Simulation summary

* fivefold-coordinated site on the α-AlF$_{3}$ (01$\bar{1}$2) surface, reaction Al(CH3COO)2* + F* → Al vacancy + AlF(CH3COO)2(g) at a top Al atom (originally bonded to 5 F), A = 1.92 nm² per surface cell: HSE06-D3(BJ)//r2SCAN+rVV10 (remark: not checked against measurements; a state may be metastable) E$_{des}$ of the etch product 5.74 eV
* β-ZrF4(-111), reaction Zr(C2H5)4* → Zr vacancy + Zr(C2H5)4(g) at a top Zr atom (originally bonded to 6 F), 1.80 nm² cell: RPBE//r2SCAN+rVV10 (remark: not checked against measurements) E$_{des}$ of the etch product -0.46 eV
* LaF$_{3}$(0001) slab, reaction La(SCH3)3* → La vacancy + La(SCH3)3(g) at a top La atom (originally bonded to 9 F), A = 1.33 nm² per surface cell: r2SCAN+rVV10 (remark: not checked against measurements) E$_{des}$ of the etch product 6.86 eV
* α-Al$_{2}$O$_{3}$ (0001), clean surface, reaction AlCl3(N2H4)* + 3 H* (on O) → Al vacancy holding 3 H + AlCl3(N2H4)(g) at a top Al atom (originally bonded to 3 O), A = 1.37 nm² per surface cell: HSE06-D3(BJ)//r2SCAN+rVV10 (remark: not checked against measurements; a state may be metastable) E$_{des}$ of the etch product 3.02 eV